Computed values

According to transition-state theory on rev-vdW-DF2//r2SCAN+rVV10, tetrakis(dimethylamido)hafnium adsorbed on a full inhibitor layer of aniline (bound by aniline → C6H6N* + ½ H2; 3.3 per nm²) on clean Ru(10-10) surface (supercell area 0.92 nm², p<sub>gas</sub> = 10 Pa) (remark: not checked against measurements; crowded by its periodic images; its electronic state is in doubt; r2SCAN+rVV10's magnetism here may be an artefact; with estimated vibrations) has a log10 θ<sub>eq</sub> of the intact molecule at 250 °C, neglecting reactions of -7.7.
According to optB88-vdW//r2SCAN+rVV10, the reaction Ru(tmm)(CO)3 → Ru(tmm)(CO)2* + CO* (Ru(tmm)(CO)3 = tricarbonyl(trimethylenemethane)ruthenium) at a full inhibitor layer of methanesulfonic acid (bound by MeSO3H → CH3SO3* + ½ H2; 5.6 per nm²), less one molecule per cell, on pristine TiN(100) (simulation cell cross-section 1.78 nm²) (remark: not checked against measurements; its electronic state is in doubt) has a TS energy relative to separated reactants of 0.86 eV, an activation energy from the adsorbed state of 1.83 eV, a change in transition-state energy due to the inhibitor (inhibited − uninhibited, most favorable site on each) of 1.43 eV and a ΔE<sub>rxn</sub> (separated reactants → adsorbed products) of 0.01 eV.
At the transition-state theory on ωB97M-V//r2SCAN+rVV10 level, the reaction O-H* + Ru(tmm)(CO)3 → O-Ru(CO)3(tmm·H)* (Ru(tmm)(CO)3 = tricarbonyl(trimethylenemethane)ruthenium) at a full inhibitor layer of phenylphosphonic acid (bound by PhPO3H2 + OH* → PC6H6O3* + H2O; 3.4 per nm²), less one molecule per cell, on amorphous SiO2 with 4.1 OH per nm² (1.45 nm² cell, gas at 10 Pa) (remark: not checked against measurements; one patch of a glass that a learned potential made; the slab has a lower form; with estimated vibrations) shows a log10 of the surface reaction rate constant relative to the adsorbed state, k in s⁻¹, T = 250 °C of -2.3.
At the optB88-vdW//r2SCAN+rVV10 level, H2O adsorbed on a full inhibitor layer of thiophene (bound by thiophene → C4H3S* + ½ H2; 4.7 per nm²) on bare Cu(111) (1.48 nm² cell) (remark: r2SCAN+rVV10 missed its lab check on layers' densities and losses; includes a rearrangement of the surface; the reference surface relaxed to a lower form) shows a molecular ΔE<sub>ads</sub> (negative for binding) of -0.28 eV.
At the r2SCAN+rVV10 level, H2O adsorbed on a full inhibitor layer of methanethiol (bound by MeSH + OH* → CH3S* + H2O; 3.3 per nm²) on amorphous HfO2 with 6.7 OH per nm² (1.19 nm² cell) (remark: one patch of a glass that a learned potential made) shows a dipole moment change per cell upon adsorption (positive end outward = positive) of 0.05 e Å and a shift in the adsorption energy due to zero-point vibrations of 0.10 eV.
According to optB88-vdW//r2SCAN+rVV10, the reaction HfCl4 → HfCl3* + Cl* at a full inhibitor layer of pyridine (bound by pyridine → C5H4N* + ½ H2; 5.2 per nm²) on bare c-TaN(100) (distorted) (simulation cell cross-section 1.54 nm²) (remark: not checked against measurements; the ideal slab's distortion is peculiar to this cell; the reference layer relaxed to a lower form) has a ΔE<sub>rxn</sub> (separated reactants → adsorbed products) of 1.45 eV.
According to rev-vdW-DF2//r2SCAN+rVV10, tetrakis(ethylmethylamido)hafnium adsorbed on wurtzite ZnO(0001) surface hydroxylated with 5.6 OH/nm² at bridging sites (simulation cell cross-section 1.08 nm²) (remark: not checked against measurements; includes a rearrangement of the surface; the polar slab has an unscreened field) has a molecular ΔE<sub>ads</sub> (negative for binding) of -2.73 eV.
According to r2SCAN+rVV10, the reaction O-H* + MoCl5 → O-MoCl4* + HCl at a full inhibitor layer of pinacolborane (bound by HBpin + H* → BC6H12O2* + H2; 2.7 per nm²), less one molecule per cell, on amorphous Al2O3 with 7.2 OH per nm² (1.11 nm² cell) (remark: one patch of a glass that a learned potential made; the slab has a lower form) has a Bader charge of the reacting O atom at the transition state of -1.22 e, a Bader charge of the reacting H atom at the transition state of 0.57 e, a Bader charge of the reacting Mo atom at the transition state of 2.19 e and a Bader charge of the reacting Cl atom at the transition state of -0.62 e.
According to rev-vdW-DF2//r2SCAN+rVV10, the reaction [C6H5N]H* + Ru(EtCp)2 → [C6H5N]Ru(EtCp)* + EtCpH (Ru(EtCp)2 = bis(ethylcyclopentadienyl)ruthenium) at a full inhibitor layer of aniline (bound by aniline + OH* → C6H6N* + H2O; 4.3 per nm²), less one molecule per cell, on amorphous InGaZnO4 with 6.9 OH per nm² (1.16 nm² cell) (remark: not checked against measurements; a higher saddle may lie on the way; one patch of a glass that a learned potential made; the slab has a lower form) has a TS energy relative to separated reactants of 3.29 eV.
At the transition-state theory on optB88-vdW//r2SCAN+rVV10 level, the reaction C6H6N* + H2 → aniline + H* at a full inhibitor layer of aniline (bound by aniline + OH* → C6H6N* + H2O; 3.8 per nm²) on disordered RuO2 layer on Ru(0001), with 3.8 OH per nm² (a model of ruthenium's native oxide) (1.57 nm² cell, gas at 10 Pa) (remark: r2SCAN+rVV10 missed its lab check on layers' densities and losses; its electronic state is in doubt; one patch of a glass that a learned potential made) shows an E<sub>a</sub>(from adsorbed state, 250 °C) in the Arrhenius rate law of 0.59 eV, a log10 of the surface reaction rate constant relative to the adsorbed state, k in s⁻¹, T = 250 °C of 4.8, a log k<sub>b</sub> (base 10, backward reaction, s⁻¹) at 250 °C of -1.2, an Arrhenius activation energy of the gaseous product's desorption step, 250 °C of 1.90 eV, a log10 of the desorption rate constant of the gaseous product in s⁻¹ at 250 °C of -0.1 and a log10 of the reaction probability at 250 °C of -8.7.
According to r2SCAN+rVV10, H2O adsorbed on a full inhibitor layer of ethanethiol (bound by EtSH → C2H5S* + ½ H2; 6.1 per nm²) on clean W(110) surface (simulation cell cross-section 1.48 nm²) (remark: this method missed its lab check on layers' densities and losses) has a molecular ΔE<sub>ads</sub> (negative for binding) of -0.12 eV.
According to transition-state theory on optB88-vdW//r2SCAN+rVV10, the reaction Ru(CO)3(tmm·H)* + H2 → RuH(CO)3* + tmm·H2 on Si(100)-(2×1), with one H on each dimer atom, carrying the product of Si-H* + Ru(tmm)(CO)3 → Si-Ru(CO)3(tmm·H)* (supercell area 1.18 nm², p<sub>gas</sub> = 10 Pa) (remark: not checked against measurements; the precursor's own reaction is doubtful) has a log10 of the net rate per site in s⁻¹ at 150 °C, for this reaction in the absence of competing ones of -11.0, a log10 of the net rate per site in s⁻¹ at 250 °C, for this reaction in the absence of competing ones of -8.2, a log10 of the net rate per site in s⁻¹ at 350 °C, for this reaction in the absence of competing ones of -6.3 and a log10 of the net rate per site in s⁻¹ at 450 °C, for this reaction in the absence of competing ones of -5.0.
At the transition-state theory on optB88-vdW//r2SCAN+rVV10 level, the reaction [C4H9O3P]H* + MoO2Cl2 → [C4H9O3P]MoO2Cl* + HCl at a full inhibitor layer of butylphosphonic acid (bound by BuPO3H2 + OH* → PC4H10O3* + H2O; 1.4 per nm²) on amorphous WO3 with 4.1 OH per nm² (a model of tungsten's native oxide) (1.46 nm² cell, gas at 10 Pa) (remark: not checked against measurements; one patch of a glass that a learned potential made; with estimated vibrations) shows a log10 of the surface reaction rate constant relative to the adsorbed state, k in s⁻¹, T = 400 °C of 9.3.
According to transition-state theory on r2SCAN+rVV10, bis(cyclopentadienyl)ruthenium adsorbed on bare WC(0001), W termination (supercell area 0.88 nm², p<sub>gas</sub> = 10 Pa) (remark: not checked against measurements; a lower, reacted state exists; the adsorbed molecule has a nearly broken bond) has a log10 θ<sub>eq</sub> of the intact molecule at 250 °C, neglecting reactions of 0.0.
At the optB88-vdW//r2SCAN+rVV10 level, the reaction N-H* + HfCl4 → N-HfCl3* + HCl at a full inhibitor layer of (3-aminopropyl)triethoxysilane (bound by APTES → SiC9H22NO3* + H*; 1.7 per nm²), less one molecule per cell, on amorphous Si3N4 with 4.3 NH2 and 4.3 NH per nm² (1.16 nm² cell) (remark: not checked against measurements; an unconfirmed saddle; its edge-sharing tetrahedra may be unusually reactive; one patch of a glass that a learned potential made; the slab has a lower form) shows a TS energy relative to separated reactants of -1.71 eV, an activation energy from the adsorbed state of 0.64 eV and a change in transition-state energy due to the inhibitor (inhibited − uninhibited, most favorable site on each) of -0.49 eV.
According to optB88-vdW//r2SCAN+rVV10, the reaction [C2H5O]* + MoCl5 → Cl* + [C2H5O]MoCl4* at a full inhibitor layer of ethanol (bound by EtOH → C2H5O* + ½ H2; 5.4 per nm²), less one molecule per cell, on clean Co(0001) surface (simulation cell cross-section 1.47 nm²) (remark: not checked against measurements; the reference layer relaxed to a lower form) has a ΔE<sub>rxn</sub> (separated reactants → adsorbed products) of -3.52 eV and a reaction energy including product desorption, relative to the separated reactants of -0.59 eV.